Relaxed structures from a DFT study of Mg on Hf's site next to Mg on Hf's site in HfO2 (Pca21)

They can include metastable forms, forms that only their symmetry keeps from distorting, and reference structures, such as a clean host or a free molecule. Many lattices were held, and may come from another functional. Learned potentials proposed many of the starting structures, and made any amorphous part.

A supercell with the defect (46 Hf, 2 Mg and 96 O atoms, charge -1, net moment 1 μB), relaxed in HSE06:
144
Lattice="-5.2461 -10.0602 5.0588 -5.2461 5.0301 -10.1176 5.2461 -5.0301 -10.1176" pbc="T T T"
Hf -0.191 -1.194 -17.682
O -1.415 -4.859 -16.435
O -1.43 0.185 -16.438
O -0.714 -2.169 -15.862
Hf -2.457 -6.207 -15.154
Hf 0.183 -3.856 -15.164
Hf -2.461 -1.139 -15.116
O -3.84 -5.221 -13.888
O -1.222 -4.834 -13.905
O -3.905 -0.13 -13.929
O -1.171 0.142 -13.933
O -2.863 2.638 -13.466
O -4.545 -7.893 -13.366
O -1.913 -7.209 -13.357
O -4.538 -2.854 -13.355
O 0.707 -2.864 -13.364
O -1.95 -2.159 -13.324
Hf -2.809 -8.901 -12.65
Hf -5.42 -6.217 -12.647
Hf -0.171 -6.189 -12.637
Hf -2.807 -3.855 -12.618
Hf 2.471 -3.864 -12.649
Hf -0.176 -1.172 -12.642
Mg -2.787 0.887 -12.392
O -4.036 -10.259 -11.39
O -1.412 -9.861 -11.384
O -4.061 -5.238 -11.352
O 1.215 -5.215 -11.39
O -1.421 -4.863 -11.386
O 3.813 -4.788 -11.324
O -4.037 -0.276 -11.325
O -1.34 0.122 -11.34
O -3.345 -7.89 -10.839
O -6.017 -7.221 -10.833
O -0.703 -7.2 -10.817
O -3.342 -2.911 -10.787
O 1.914 -2.846 -10.826
O -5.95 -2.201 -10.835
O -0.722 -2.216 -10.844
O -3.319 2.115 -10.676
Hf -2.443 -11.232 -10.107
Hf -5.104 -8.908 -10.128
Hf 0.186 -8.897 -10.123
Hf -2.451 -6.214 -10.12
Hf 2.83 -6.214 -10.112
Hf -5.088 -3.876 -10.077
Hf 0.185 -3.866 -10.124
Hf -2.453 -1.18 -10.118
Hf -5.048 1.19 -10.084
O -3.823 -10.217 -8.865
O -1.205 -9.861 -8.856
O -6.418 -5.169 -8.856
O 1.412 -5.232 -8.861
O -1.194 -4.849 -8.855
O -3.773 -5.201 -8.816
O 4.039 -4.836 -8.831
O -3.832 -0.23 -8.809
O -6.464 0.162 -8.834
O -1.219 0.193 -8.845
O -7.118 -2.262 -8.358
O -1.931 -12.187 -8.273
O -4.651 -7.868 -8.325
O 0.7 -7.911 -8.301
O -1.943 -7.201 -8.306
O 3.304 -7.192 -8.262
O -4.56 -2.91 -8.259
O 0.705 -2.865 -8.327
O -1.912 -2.166 -8.316
O -4.568 2.129 -8.217
Hf -0.171 -11.225 -7.575
Hf -2.8 -8.898 -7.595
Hf 2.456 -8.891 -7.566
Hf -0.168 -6.229 -7.621
Hf -8.057 -3.893 -7.567
Hf 2.458 -3.866 -7.615
Hf -2.761 -3.813 -7.57
Hf -5.407 -1.169 -7.568
Hf -0.178 -1.177 -7.606
Hf -2.795 1.165 -7.568
Hf -5.238 -6.145 -7.478
O -9.244 -5.229 -6.356
O 1.215 -5.239 -6.363
O -4.012 -10.239 -6.344
O 1.212 -10.238 -6.306
O -1.416 -9.842 -6.329
O -3.965 -5.177 -6.278
O -6.596 -4.83 -6.343
O -1.377 -4.845 -6.331
O -4.031 -0.181 -6.306
O -1.387 0.17 -6.324
O -6.001 -7.223 -5.873
O -0.693 -12.211 -5.756
O -3.372 -7.833 -5.835
O -0.706 -7.196 -5.784
O -8.575 -2.857 -5.777
O 1.871 -2.857 -5.843
O -3.312 -2.838 -5.762
O -5.951 -2.157 -5.751
O -0.688 -2.198 -5.81
O 1.921 -7.883 -5.749
O -3.31 2.163 -5.747
Hf 0.166 -3.938 -5.161
Hf 0.176 -13.955 -5.089
Hf -2.441 -11.233 -5.066
Hf -5.106 -8.909 -5.094
Hf -7.729 -6.228 -5.072
Hf 0.183 -8.871 -5.044
Hf -2.43 -6.204 -5.034
Hf -5.06 -3.816 -5.016
Hf -2.378 -1.17 -4.986
O -3.847 -10.229 -3.834
O -1.21 -9.87 -3.8
O -9.095 -5.231 -3.803
O -3.809 -5.196 -3.783
O -6.452 -4.845 -3.798
O -1.18 -4.806 -3.8
O -3.845 -0.21 -3.781
O -1.258 0.267 -3.794
O -4.542 -7.857 -3.311
O -1.898 -7.185 -3.273
O -1.814 -2.213 -3.265
O -1.935 -12.206 -3.233
O -7.166 -7.19 -3.223
O -4.525 -2.845 -3.23
O 1.085 -2.638 -3.232
Hf -2.816 -8.845 -2.566
Hf -5.417 -6.198 -2.517
Hf -0.14 -6.176 -2.517
Hf -2.757 -3.82 -2.517
Mg -0.332 -1.064 -2.341
O -4.034 -10.232 -1.333
O -1.416 -9.824 -1.287
O -4.03 -5.211 -1.26
O -1.398 -4.857 -1.271
O -3.351 -7.857 -0.787
O -5.947 -7.186 -0.702
O -3.333 -2.854 -0.72
O -0.723 -2.192 -0.609
Hf -2.53 -11.162 -0.165
Hf -5.088 -8.891 0.044
Hf -2.437 -6.221 -0.001
O -3.72 -10.101 1.127
O -3.822 -5.228 1.274
O -4.541 -7.864 1.828
